formula & system & method & remark & segregation energy from its most stable site in bulk Ir (negative if bound) (most stable site) [eV] \\
\hline
S-doped Σ3 (112)[1$\bar{1}$0] symmetric tilt grain boundary of fcc Ir & 1.38 at/nm² of solute & PBEsol & the same calculation in r2SCAN missed its lab check & -1.12 \\